Simulation summary

Q: What does r2SCAN meta-GGA give for a neutral Cs vacancy (6-fold site) in Cs3GeF7 (#127) (supercell of 44 atoms)?
A: The total magnetic moment per cell is 1 Bohr magnetons and the largest single-site spin moment (m_max) is 0.314 Bohr magnetons.

Q: What does TM give for Mg7CuO8 (#123) (remark: doubtful: a missing or small moment may come from starting with too little spin, or none)?
A: The density of states within about 0.4 eV of the Fermi energy is 0.142 states/eV per atom.

Q: What does r2SCAN meta-GGA give for the (100) surface of Cs2Te3 (Immm) (6.6 Å film)?
A: The surface energy per unit area is 0.4 J/m².

Task: estimate the optB88-vdW result for S-site Br (site 8 of 8) in HfZr2TiS8 (#1) (substituted fraction x = 1/16) (remark: doubtful).
Answer: computed widest band gap in the vicinity of the Fermi level 0.422 eV

Task: estimate the r²SCAN+SOC result for Ge3Se4 (#12).
Answer: density of states within about 0.2 eV of the Fermi energy 0.344 states/eV per atom

Task: estimate the HSE12 result for a film, in (100) orientation, of Pd4AgSn (film thickness ~8 Å, plane indexed on the ordered lattice, Cu replacing the outermost Pd atoms) (remark: doubtful).
Answer: density of states within about 0.2 eV of the Fermi energy 0.264 states/eV per atom

Q: What does r2SCAN meta-GGA give for KCd2Zn2As3 (R-3m) (remark: doubtful: the gap is so narrow that the bands may be inverted)?
A: The electron band mass is 0.04 m_0.

Q: What does DFT (PBEsol) give for a (001)-oriented γ-CsPbI3 surface (#62) (slab thickness = 8.8 Å)?
A: The surface energy per unit area is 0.1 J/m².

Q: What does HSE12 give for a (110)-oriented Ru2NiAl2 surface (#107) (slab thickness = 6.2 Å) (remark: doubtful: it includes the strain energy of another functional's geometry)?
A: The surface energy per unit area is 2.1 J/m².

Task: estimate the optB88-vdW result for Cu2CoCrO4 (#12).
Answer: largest single-site spin moment (m_max) 2.607 Bohr magnetons

Q: What does rVV10 give for CrPO5 (P4/n)?
A: The cell volume per atom is 11 A^3/atom.

Q: What does r²SCAN+rVV10 give for Bi substituting for Cu (site 1 of 2) in Cu3V2O8 (P21/c) (1 in 6) (remark: not the ground state)?
A: The total magnetic moment per cell is 4 Bohr magnetons and the largest single-site spin moment (m_max) is 0.616 Bohr magnetons.

Q: What does r²SCAN+D3(BJ)-ATM give for Zr4Ta2C5 (#12)?
A: The ΔH_f is -1.0 eV atom⁻¹.

Task: estimate the DFT-LDA result for In3S4 (I41/amd).
Answer: density of states within about 0.4 eV of the Fermi energy 0.320 states/eV per atom

Task: estimate the vdW-DF-cx result for a neutral Se vacancy (site 3 of 3) in Zn7SSe6 (#44) (28-atom supercell, referenced to the pure elements) (remark: doubtful: it includes the strain energy of another functional's geometry).
Answer: formation energy 3.4 eV

Q: What does DFT (PBEsol) give for Cd substituting for Ga (site 2 of 3) in Cu4Ga3AlO8 (P2/m) (1 in 6)?
A: The total magnetic moment per cell is 1 Bohr magnetons and the largest single-site spin moment (m_max) is 0.095 Bohr magnetons.